DFT results

Formula; Space group; Case; Functional; Quadrupole coupling eQVzz/h of ⁷³Ge [MHz]; Net spin on the atom (in its Voronoi cell) [electrons]
rutile GeO2; P42/mnm; Al on Ge's site, charge 0, spin 1/2, about Cs symmetry, nucleus: Ge with 6 O at 1.83 to 2.02 Å, 2.02 Å from the atom with the most spin; DD-PBE0 on HSE06 geometries; -21.8; -0.008